Within mBEEF, the Nb-Rh-Au compound NbRhAu [I4mm] is found to have a density of states within about 0.2 eV of the Fermi level of 0.583 states/eV per atom and a mean Fermi velocity of 3.764 10⁵ m/s.
the Rh-Pt compound Rh5Pt4 [I4/mmm] was studied in HSE06, where its density of states within about 0.2 eV of the Fermi level equals 1.124 states/eV per atom.